Simulation summary

When C on Si's site near the interface of nitrided SiO2 on the polar faces of 4H-SiC (1.9 Å into the amorphous SiO2 from interface 2, the C face, (000-1), of 4H-SiC against nitrided SiO2, at a site bonded to 4 O) is calculated with HSE06 (remark: one site in one model; shallow levels aren't counted; includes a wider rearrangement of the stack; its rebonding leaves an atom further out short of a bond; involves a charge that breaks a bond of the interface's own), the favored charge state with the Fermi energy at the 4H-SiC VBM is 2 e and the stable charge state for E_F at the 4H-SiC conduction band minimum is -2 e.